Calculated properties

Calculations on AlBa2MnN3 in P2_1 with DFT (r2SCAN) yield a highest magnetic moment on any atom of 3.54 μ_B, a magnetisation μ_0M of 0.00 T and a ferromagnetic stabilization energy relative to the lowest competing magnetic order of -85 meV per magnetic atom.

With DFT (r2SCAN), we obtain for ErFeZn2 in P-3m1 (remark: 4f moments left out; the magnetic order is undecided) a highest magnetic moment on any atom of 2.85 μ_B, a magnetisation μ_0M of 0.44 T, a Fermi-level spin polarization magnitude of 20 % and a ferromagnetic stabilization energy relative to the lowest competing magnetic order of 3 meV per magnetic atom.

With DFT (r2SCAN), we obtain for Cu2Al2O5 in Pna21 a highest magnetic moment on any atom of 0.65 μ_B, a magnetisation μ_0M of 0.00 T and a ferromagnetic stabilization energy relative to the lowest competing magnetic order of -2 meV per magnetic atom.

With r²SCAN+rVV10, we obtain for Nb2OTe2 in C2/m (remark: the magnetic order is undecided) a highest magnetic moment on any atom of 0.11 μ_B, a magnetisation μ_0M of 0.00 T, a Fermi-level spin polarization magnitude of 8 % and a ferromagnetic stabilization energy relative to the lowest competing magnetic order of 3 meV per magnetic atom.

Calculations on CrCuMn3O8 in R3m with r²SCAN+U yield a highest magnetic moment on any atom of 2.80 μ_B, a magnetisation μ_0M of 1.00 T and a ferromagnetic stabilization energy relative to the lowest competing magnetic order of 11 meV per magnetic atom.

Calculations on CaGaGeMn3 in P-6m2 with DFT (r2SCAN) yield a highest magnetic moment on any atom of 3.62 μ_B, a magnetisation μ_0M of 0.00 T, a Fermi-level spin polarization magnitude of 0.00 % and a ferromagnetic stabilization energy relative to the lowest competing magnetic order of -110 meV per magnetic atom.

Calculations on O6Ru2W in P-42_1m with DFT (r2SCAN) (remark: the magnetic order is undecided) yield a highest magnetic moment on any atom of 0.77 μ_B, a magnetisation μ_0M of 0.12 T, a Fermi-level spin polarization magnitude of 42 % and a ferromagnetic stabilization energy relative to the lowest competing magnetic order of -14.1 meV per magnetic atom.

With r²SCAN+U, we obtain for BaLaO6V2 in P4_2/mmc a highest magnetic moment on any atom of 1.36 μ_B, a magnetisation μ_0M of 0.00 T and a ferromagnetic stabilization energy relative to the lowest competing magnetic order of -12 meV per magnetic atom.

With r²SCAN+rVV10, we obtain for AgBr3Co in R3c a highest magnetic moment on any atom of 2.52 μ_B, a magnetisation μ_0M of 0.00 T and a ferromagnetic stabilization energy relative to the lowest competing magnetic order of -75 meV per magnetic atom.

With r²SCAN+U, we obtain for Mn2In2O7 in Fd-3m a highest magnetic moment on any atom of 2.68 μ_B, a magnetisation μ_0M of 0.61 T and a ferromagnetic stabilization energy relative to the lowest competing magnetic order of 13 meV per magnetic atom.

With DFT (r2SCAN), we obtain for Li2MnN2 in Ibam a highest magnetic moment on any atom of 1.55 μ_B, a magnetisation μ_0M of 0.00 T and a ferromagnetic stabilization energy relative to the lowest competing magnetic order of -252.1 meV per magnetic atom.

With DFT (r2SCAN), we obtain for AgFe3S5 in P2_1 a highest magnetic moment on any atom of 3.39 μ_B, a magnetisation μ_0M of 0.00 T and a ferromagnetic stabilization energy relative to the lowest competing magnetic order of -525 meV per magnetic atom.

Calculations on CoCuIn2Se5 in P1 with r²SCAN+rVV10 (remark: the magnetic order is undecided) yield a highest magnetic moment on any atom of 0.82 μ_B, a magnetisation μ_0M of 0.00 T, a Fermi-level spin polarization magnitude of 20 % and a ferromagnetic stabilization energy relative to the lowest competing magnetic order of 0.0 meV per magnetic atom.

With r²SCAN+U, we obtain for BaF7LaMn in P2_1/c (remark: the magnetic order is undecided) a highest magnetic moment on any atom of 4.28 μ_B, a magnetisation μ_0M of 0.40 T and a ferromagnetic stabilization energy relative to the lowest competing magnetic order of 0.0 meV per magnetic atom.

With r²SCAN+rVV10, we obtain for CCo in P3m1 (remark: the magnetic order is undecided) a highest magnetic moment on any atom of 1.97 μ_B, a magnetisation μ_0M of 1.11 T, a Fermi-level spin polarization magnitude of 57 % and a ferromagnetic stabilization energy relative to the lowest competing magnetic order of 0.0 meV per magnetic atom.

With r²SCAN+U+rVV10, we obtain for Cl8Fe2Na in C2/m a highest magnetic moment on any atom of 3.83 μ_B, a magnetisation μ_0M of 0.00 T and a ferromagnetic stabilization energy relative to the lowest competing magnetic order of -4 meV per magnetic atom.

Calculations on V3FeNi2Si3 in Amm2 with DFT (r2SCAN) yield a highest magnetic moment on any atom of 1.99 μ_B, a magnetisation μ_0M of 0.00 T, a Fermi-level spin polarization magnitude of 0.00 % and a ferromagnetic stabilization energy relative to the lowest competing magnetic order of -10 meV per magnetic atom.

Calculations on B2FeNb in Pnma with DFT (r2SCAN) yield a highest magnetic moment on any atom of 2.27 μ_B, a magnetisation μ_0M of 0.00 T, a Fermi-level spin polarization magnitude of 0.00 % and a ferromagnetic stabilization energy relative to the lowest competing magnetic order of -4 meV per magnetic atom.

Calculations on MnNbSb in F-43m with DFT (r2SCAN) yield a highest magnetic moment on any atom of 2.16 μ_B, a magnetisation μ_0M of 0.21 T and a Fermi-level spin polarization magnitude of 100 %.

Calculations on La3B2 in C2/m with DFT (r2SCAN) (remark: the magnetic order is undecided) yield a highest magnetic moment on any atom of 0.18 μ_B, a magnetisation μ_0M of 0.00 T, a Fermi-level spin polarization magnitude of 0.00 % and a ferromagnetic stabilization energy relative to the lowest competing magnetic order of -4 meV per magnetic atom.

With r²SCAN+U, we obtain for BaO6U2 in P4/mmm a highest magnetic moment on any atom of 0.91 μ_B, a magnetisation μ_0M of 0.00 T and a ferromagnetic stabilization energy relative to the lowest competing magnetic order of -12 meV per magnetic atom.

Calculations on Al5Mn8V11 in C2/m with DFT (PBEsol) yield a highest magnetic moment on any atom of 1.08 μ_B, a magnetisation μ_0M of 0.22 T and a Fermi-level spin polarization magnitude of 38 %.

With DFT (r2SCAN), we obtain for Co10GeNi5Pt4 in P4/mmm (remark: the magnetic order is undecided) a highest magnetic moment on any atom of 2.13 μ_B, a magnetisation μ_0M of 1.15 T, a Fermi-level spin polarization magnitude of 62 % and a ferromagnetic stabilization energy relative to the lowest competing magnetic order of 2 meV per magnetic atom.

With r²SCAN+U, we obtain for AlBNiO4 in Pnma a highest magnetic moment on any atom of 1.71 μ_B, a magnetisation μ_0M of 0.00 T and a ferromagnetic stabilization energy relative to the lowest competing magnetic order of -4 meV per magnetic atom.

With r²SCAN+U+rVV10, we obtain for MnNbP2O6 in P-1 (remark: the magnetic order is undecided) a highest magnetic moment on any atom of 4.23 μ_B, a magnetisation μ_0M of 0.00 T, a Fermi-level spin polarization magnitude of 0.00 % and a ferromagnetic stabilization energy relative to the lowest competing magnetic order of -2 meV per magnetic atom.

Calculations on MnAl3C3 in R3m with DFT (r2SCAN) yield a highest magnetic moment on any atom of 2.72 μ_B, a magnetisation μ_0M of 0.00 T, a Fermi-level spin polarization magnitude of 0.00 % and a ferromagnetic stabilization energy relative to the lowest competing magnetic order of -80 meV per magnetic atom.

With DFT (r2SCAN), we obtain for Li3MgFe4As4 in Pmm2 a highest magnetic moment on any atom of 2.95 μ_B, a magnetisation μ_0M of 0.00 T and a ferromagnetic stabilization energy relative to the lowest competing magnetic order of -59 meV per magnetic atom.

Calculations on Zr12MnAu3 in Fm-3 with DFT (PBEsol) yield a highest magnetic moment on any atom of 2.73 μ_B, a magnetisation μ_0M of 0.00 T, a Fermi-level spin polarization magnitude of 0.00 % and a ferromagnetic stabilization energy relative to the lowest competing magnetic order of -12 meV per magnetic atom.

Calculations on FeO5ScZn2 in C2/m with r²SCAN+U yield a highest magnetic moment on any atom of 3.80 μ_B, a magnetisation μ_0M of 0.00 T and a ferromagnetic stabilization energy relative to the lowest competing magnetic order of -135 meV per magnetic atom.

With DFT (r2SCAN), we obtain for Al8Fe3Mn in P4_2/mnm a highest magnetic moment on any atom of 2.40 μ_B, a magnetisation μ_0M of 0.00 T, a Fermi-level spin polarization magnitude of 0.00 % and a ferromagnetic stabilization energy relative to the lowest competing magnetic order of -14 meV per magnetic atom.

Calculations on NaCu2TiTe3 in R3m with DFT (r2SCAN) (remark: the magnetic order is undecided) yield a highest magnetic moment on any atom of 1.18 μ_B, a magnetisation μ_0M of 0.00 T and a Fermi-level spin polarization magnitude of 0.00 %.

With DFT (r2SCAN), we obtain for MnGa3As4 in I-42m a highest magnetic moment on any atom of 3.88 μ_B, a magnetisation μ_0M of 0.25 T, a Fermi-level spin polarization magnitude of 100 % and a ferromagnetic stabilization energy relative to the lowest competing magnetic order of 33 meV per magnetic atom.